Computed values

crystal  symmetry  system  theory  remark  E_f [eV per atom]  experiment
Ge8S3Se5  C2/m  -  DFT (PBEsol)  doubtful: it includes the strain energy of another functional's geometry  -0.25  -
SnZrPbSrO6  I-4, No. 82  -  DFT (PBE)  -  -2.34  -
ZnCdMgS3  P3m1, No. 156  -  WC  -  -0.94  -
Lu2CuNaO4  I-4m2, No. 119  -  RPBE  doubtful: it includes the strain energy of another functional's geometry  -2.24  -
ordered Sc0.5Al0.25Ga0.25N  P-1, No. 2  P-1 ordering, 60% unlike pairs  PET-OMat-S (machine-learned potential)  -  -1.23  -
ordered Li0.5K0.5Br  P4/mmm, No. 123  -  PET-OMAD-S (machine-learned potential)  -  -1.55  -
Sn2LaKSe6  P4/mmm, No. 123  -  r2SCAN meta-GGA  doubtful: it includes the strain energy of another functional's geometry  -0.89  -
tungsten monocarbide  P6_3mc, No. 186  -  r2SCAN meta-GGA  -  0.42  WC (P-6m2): formation enthalpy = -40.2 kJ/mol (298 K)
SnMo2TiSe8  C2/m, No. 12  -  r2SCAN meta-GGA  -  -0.61  -
Li2SbOF5  P31  -  SevenNet-l3i5+D3(BJ) (machine-learned potential)  -  -2.50  -
ordered Cd0.4Zn0.6S0.6Se0.4  R3m, No. 160  -  WC  -  -0.63  -
ordered NbSe1.5Te0.5  -  free-standing 2D crystal  DFT-LDA  doubtful: it includes the strain energy of another functional's geometry  -0.70  -